At the r²SCAN+rVV10 level, AgNpSbS4 in Imma shows a net moment of 0.00 μB/atom.
At the r²SCAN+rVV10 level, La4BiAs2P in P2/m shows a bulk modulus of 67 GPa.
According to r²SCAN, BaGa2Al in Pnma has a states at the Fermi level of 0.38 per eV per atom.
According to r²SCAN, Rb2Pd3US6 in Fmmm has a bulk modulus of 30 GPa.
At the r²SCAN level, CeCo3B2 in P6/mmm shows a mean Bader basin volume (Ce) of 16.7 Å³, a mean Bader basin volume (Co) of 10.8 Å³ and a mean Bader basin volume (B) of 8.4 Å³.
At the r²SCAN level, Sc4Hf3O12 in P-1 shows a r2SCAN gap without the coupling of 4.78 eV.
According to r²SCAN, BaPd3Si2 in P6/mmm has a mean Bader basin volume (Ba) of 24.3 Å³, a mean Bader basin volume (Pd) of 20.0 Å³ and a mean Bader basin volume (Si) of 14.2 Å³.
At the r²SCAN level, Pd4PtZn5 in P4/mmm shows a shear modulus of 64.4 GPa, a Young's modulus of 171 GPa, a Poisson ratio of 0.33, a density of 11.3 g/cm³, a hydrostatic bulk modulus of 168 GPa and a universal anisotropy index of 0.86.